First-principles data

Formula & Symmetry & System & Method & Remark & Result \\
\hline
H adatom on a freestanding GaTe monolayer & - & - & HSE06 & the same atoms are lower as another defect; such values missed their lab check & transition level above valence band (+1/0) 1.40 eV; transition level below conduction band (+1/0) 0.77 eV; transition level relative to the vacuum level (+1/0) -4.33 eV; transition level above valence band (0/-1) 1.72 eV; transition level below conduction band (0/-1) 0.45 eV; transition level relative to the vacuum level (0/-1) -4.01 eV \\
solid W(acac)(OMe)3O & - & molecular crystal, space group P21/c, 4 formula units per primitive cell & r2SCAN-D4//rev-vdW-DF2 & the same calculation in rev-vdW-DF2 missed its lab check on differences between like compounds; melting and decomposition are ignored; this method overstates metal-organics' vapor pressures, on average over tenfold & log10 of the vapor pressure in Pa (25 °C) -2.5; log10 of the vapor pressure in Pa (75 °C) 0.4; log10 of the vapor pressure in Pa (125 °C) 2.6; log10 of the vapor pressure in Pa (175 °C) 4.2; sublimation temperature at a vapor pressure of 1 Torr 387 K \\
bare Ir(111) & - & S atom (in OS; bonded to O, and to 2 Ir of the surface) of reacted SOCl2 (split into OS (on Ir) and 2 × Cl (on Ir)), coverage 0.98 per nm² & PBEsol ΔSCF on r2SCAN+rVV10 geometries & not checked against measurements; other products may be lower & core-level S 2p3/2 binding-energy shift (relative to S bonded to O and 2 Cl in gaseous SOCl2, after adding the adsorbate-free surface's work function) -5.06 eV \\
N_O defect in a-In-Ga-Zn-O with a cation ratio of In:Ga:Zn = 1:4:1 & - & - & HISS & a learned potential made the glass; not checked against measurements, and a related check on crystals missed; a single hole may be bound too weakly & standard deviation over sites of the effective correlation energy U 0.66 eV \\
GaN (P63mc) with Be on 6.25% of the Ga sites (2.7×10²¹ cm⁻³) & - & periodic array of neutral dopants, at the undoped r2SCAN lattice, no spin-orbit coupling & HSE06 on r2SCAN geometries & this method missed its lab check & optical effective mass along c (undoped host with as many holes in rigid bands) 1.32 m_e; optical effective mass perpendicular to c (undoped host with as many holes in rigid bands) 1.37 m_e \\
clean Co(0001) & - & reaction Ru(EtCp)2 → Ru(EtCp)* + EtCp* (Ru(EtCp)2 = bis(ethylcyclopentadienyl)ruthenium) at a full inhibitor layer of butanethiol (bound by BuSH → C4H9S* + ½ H2; 6.1 per nm²), cell footprint 1.47 nm² & r2SCAN+rVV10 & not checked against measurements; a surface atom is drawn up, over an unknown barrier; the top may be a constrained point on the way into the layer & transition-state energy (relative to the separated reactants) 4.47 eV; shift of the transition-state energy by the inhibitor (inhibited less uninhibited surface, each at its best site) 5.09 eV \\
amorphous InGaZnO$_4$ generated with a cooling rate of 3 K/ps & - & O atom (bonded to 2 Ga and 1 Zn; 3.87 Å from the defect) at interstitial H (charge +1; as a hydroxyl; nearest metals Zn at 2.4 Å, Zn at 2.5 Å, In at 2.7 Å, Ga at 2.7 Å and Zn at 2.8 Å) & r2SCAN & not checked against measurements; a learned potential made the glass; includes a lasting rearrangement of the glass; without the cell's charged background, about 0.2 eV higher per unit of positive charge; with the core hole its sign may differ & initial-state O 1s binding-energy shift (relative to its element's mean in the defect-free film) -0.07 eV; initial-state O 1s binding-energy shift (relative to the same atom without the defect) -0.10 eV \\
t-phase HfO$_2$ (space group P42/nmc) & - & polar-phase (001) in-plane lattice, ε$_∥$ = 0%, this phase in its lowest-energy epitaxial orientation & r2SCAN & the same calculation in r2SCAN+rVV10 missed its lab check & energy relative to the polar Pca21 film 85.9 meV per formula unit \\
reaction WH$_2$Cl$_2$(g) + e⁻ → WHCl$_2$⁺(g) + H(g) + 2e⁻ & - & - & CCSD(T)//ωB97X-D3(BJ) & not checked against measurements & thermochemical threshold energy at 0 K 10.97 eV \\
hydroxylated tetragonal SrTiO3(001), SrO-ended, with 3.3 OH that bridge two Sr and 3.3 lattice OH per nm² & - & - & r2SCAN ΔSCF on r2SCAN+rVV10 geometries & its lab check passed, but had no case like this; the real surface's full reconstruction is left out; the surface is metastable, as it has a lower form & core-level O 1s binding energy (interior line, about 5 Å deep, from the vacuum level, calibrated to one measured line) 532.48 eV \\
the gas-phase dissociative electron attachment e⁻ + IrCp(NCMe) → Ir(NCMe) + Cp⁻ & - & NCMe: acetonitrile & B2GP-PLYP-D3(BJ)//ωB97X-D3(BJ) & not checked against measurements & thermochemical threshold energy at 0 K 1.80 eV \\
cubic AuAl$_2$ & Fm-3m & Al lattice sites left vacant at random, 5.8 defects per 100 lattice sites, i.e. 9% of the Al sublattice & PBEsol & - & typical distance from Au to the nearest Au 4.17 Å; typical distance from Au to the nearest Al 2.57 Å; typical distance from Al to the nearest Al 2.95 Å \\
zinc-blende AlAs & F-43m & P on Al's site, charge +2 & r2SCAN & - & distance from P to As (the 4 nearest As) 2.38 Å; stretching force constant between P and As (the 4 nearest As) 4.6 eV/Å² \\
electron-induced dipolar dissociation of gaseous ClF$_3$ into F⁻ and ClF$_2$⁺ & - & - & B2GP-PLYP-D3(BJ)//ωB97X-D3(BJ) & not checked against measurements & thermochemical threshold energy at 0 K 9.36 eV \\
4H-SiC & - & Sc$_{\mathrm{Si}}$–H$_{\mathrm{i}}$ pair, 4H polytype, charge -2, Cs symmetry, local vibrational mode: the 3rd highest of 3 & PBEsol at r2SCAN's lattice & - & harmonic wavenumber (96-site cell, one k-point) 1249 cm-1 \\
rearranged OH-terminated amorphous SiO$_2$ with 4.1 OH/nm² replaced by Cl & - & simulation cell with a 1.45 nm² cross-section parallel to the surface & r2SCAN+rVV10 & a rebuilt layer, which a real surface needn't reach; from a provisional projection; one patch of a glass that a learned potential made & mean ICOHP of the intact back bonds to O before the modification (surface Si bonded to 1 Cl of the added atoms) -8.86 eV; mean ICOHP of the intact back bonds to O after the modification (surface Si bonded to 1 Cl of the added atoms) -8.76 eV \\
layer of Cl adatoms on the Al-terminated (110) surface of Al$_3$Ta & - & 1.4 nm² of surface per periodic cell & optB88-vdW//rev-vdW-DF2 & not checked against measurements; the surface itself rearranges; at best metastable in rev-vdW-DF2; lies above a mixture of thinner and denser layers in rev-vdW-DF2; may be far too high, as forms that rebuild the surface were set aside & mean formation energy per adsorbate (10.8 per nm², against Cl2(g)) -1.99 eV; mean formation energy per adsorbate (11.5 per nm², against Cl2(g)) -1.91 eV \\
Mo solute atom at the [001] symmetric tilt Σ5 (210) grain boundary in face-centred cubic Rh & - & area per solute atom of 0.81 nm² & RPBE & the same calculation in r2SCAN missed its lab check & segregation energy from a substitutional site in bulk Rh (negative if bound) (most stable site) -0.04 eV \\
α-PbO2-type TiO2 with 1 Te for Ti in 16 formula units & - & stress-free & PBEsol & the same calculation in r2SCAN+rVV10 missed its lab check; these methods wrongly put other TiO2 phases below rutile; the α-PbO2-type cell's phonons weren't tested & energy relative to the rutile phase -22.5 meV per formula unit \\
the gas-phase dissociation EtCp⁻ → C5H4 (SMILES [C]1C=CC=C1) + C2H5⁻ & - & parent molecule: ethylcyclopentadienyl radical & ωB97M-V//ωB97X-D3(BJ) & not checked against measurements & dissociation energy at 0 K 6.36 eV \\
the aqueous cleavage of the Hf-N bond of Hf(OH)3-NH2 (a cluster model of the oxidised surface of a nitride of Hf) by OH⁻ & - & 3 further explicit waters, etchant at 1 mol/L, hydrolysis & r2SCAN-D4/SMD//B3LYP-D4 & this method missed its lab check; the change with temperature is unreliable; the metal has fewer neighbors than in many solids, so may react far more easily than its film; the metal may hold too few waters; ωB97M-V's barriers on metals are below measured ones & log10 of the Eyring rate per bond in s⁻¹ (80 °C, 1 mol/L of etchant) 6.3 \\
cubic TiN & Fm-3m & S bound to the N vacancy, S neighboring 6 Ti, incl. N vacancy formation, μ_S from S$_2$(g), μ_N from pure N & r2SCAN+rVV10 on rescaled r2SCAN geometries & not checked against measurements & solution energy (without zero-point energy) 2.75 eV; solution energy (with zero-point energy from r2SCAN) 2.81 eV \\
α-Al2O3 & R-3c & Br migration by the interstitial mechanism, path: the lowest for long-range travel, charge -1 & r2SCAN & not checked against measurements & lowest principal value of the saddle's elastic dipole less the ground state's orientation average (positive if it expands the crystal) -10.0 eV; middle principal value of the saddle's elastic dipole less the ground state's orientation average (positive if it expands the crystal) -3.7 eV; highest principal value of the saddle's elastic dipole less the ground state's orientation average (positive if it expands the crystal) 1.8 eV \\
wurtzite AlN & P63mc & interstitial Li, charge +1, no free-carrier scattering, 1e20 defects/cm³ & HSE06 (partly with r2SCAN force constants) + T-matrix and Boltzmann transport & the same calculation in r2SCAN missed its lab check on dopants that give free carriers; the defect's scattering is probably a little low & lattice thermal conductivity at 300 K (perpendicular to c) 247 W/(m K); lattice thermal conductivity at 300 K (along c) 228 W/(m K) \\